Calculated properties

## amorphous InGaZnO4 generated with a cooling rate of 3 K/ps, O atom (bonded to 2 In, 1 Ga and 1 Zn; 1.67 Å from the defect) at interstitial H (charge -1; as a hydroxyl; nearest metals Zn at 2.4 Å, Ga at 2.5 Å, In at 2.6 Å, In at 2.7 Å and Zn at 3.0 Å)
r2SCAN results
remark: such values missed their lab check; a learned potential made the glass; it may ionize in a larger cell; metals trap two of the electrons, and in HSE06 such forms are almost never as stable as charge +1; includes a lasting rearrangement of the glass
C_Q (e²qQ/h) of ¹⁷O: 2.27 MHz
asymmetry ηQ of the quadrupole coupling tensor: 0.10